Computed values

Within r2SCAN+rVV10, the etch step (*Ge)2GeBr2 → the surface without it + GeBr2(g) (GeBr2 leaving; once the site has reacted with 1 HBr) on Ge(111), with one Br on each top Ge atom (1.25 nm² cell) (remark: includes the strain of a crowded layer; its k-points omit Γ, so the gap may be too wide) is found to have a highest occupied level of the slab (before the step, relative to vacuum) of -5.82 eV and a lowest unoccupied level of the slab (before the step, relative to vacuum) of -4.51 eV.